With RPBE on rescaled r2SCAN geometries, we obtain for a free-standing 0.77 nm thick (100) film of nickel monosilicide [No. 62] (12 atomic planes, both surfaces ending in Si 0.87 Å above the adjacent Ni plane as cut, ordered F overlayer adsorbed on the upper surface at a coverage of 5.4 atoms nm⁻²) (remark: not checked against measurements) a [E(slab + n F) − E(slab) − (n/2) E(F$_2$)]/n without ZPE of -3.99 eV.